DFT results

Formula; Symmetry; Case; measured; Method; Remark; Result
calcite-type GaBO3; -; Ge atom occupying a Ga lattice site, on 1 of 8 sublattice sites; -; DFT-LDA; doubtful: it includes the strain energy of another functional's geometry; ΔE_sub 2.88 eV
Li2FeP2S6; P312; -; -; GGA-PBE; -; maximum local spin moment 3.237 μ_B
Sc2InAlN4; P2/m; Mn substituting for Sc (site 1 of 2), under -0.5% of biaxial strain in the (001) plane (on the ordered crystal's own axes), 1 in 8; -; DFT-LDA; -; ΔE_sub 4.03 eV
Ba3CaZr4O12; P-42m; -; -; SevenNet-l3i5+D3(BJ) (machine-learned potential); doubtful: the cell and its end members may not have kept one structure; energy relative to the composition-weighted average of BaZrO3 and CaZrO3 in their I4/mcm forms 17.89 meV/atom
W2Mo; P-3m1; (10-10) surface, 11.6 Å film; -; SevenNet-0 (machine-learned potential); -; surface energy per unit area 4.41 J m-2
L10 FeNi; -; (110) surface, d_slab = 5.2 Å; -; GGA-PBEsol; -; "DOS within ~0.2 eV of E_F 0.980 states/eV per atom; spin polarization near the Fermi level -64.07 %; maximum local spin moment 2.874 μ_B"
FeAsS; P21/c; (010) surface, d_slab = 14.0 Å; -; DFT-LDA; doubtful; electron affinity χ 4.91 eV
beta-InSe; -; -; InSe (phase not stated): formation enthalpy -118 kJ/mol (powder, 298.15 K, uncertainty 13 kJ/mol, auxiliary data not documented, oxygen combustion calorimetry); DFT-LDA; -; E_f -0.49 eV per atom
TaWMo2N4; P3m1; neutral Ta-site vacancy, 32-atom host supercell; -; GGA-PBE; -; DOS within ~0.4 eV of E_F 0.337 states/eV per atom
Al2Cu; P2/m; -; Al2Cu (C16, I4/mcm): density 4.357 g/cm³; GGA-PBEsol; -; "a 4.714 Å; lattice parameter b 2.747 Å; unit cell dimension c 6.562 Å; mass density 4.597 g/cm³; average nearest-neighbor distance 2.595 Å; lattice angle β of the conventional cell 92.63 deg"
In3Ga5P6AsSb; Cm; -; -; GGA-PBE; -; E_f -0.27 eV per atom
NiO; -; (001) slab, with a thickness of about 10 Å; -; BLYP; doubtful; DOS within ~0.2 eV of E_F 1.114 states/eV per atom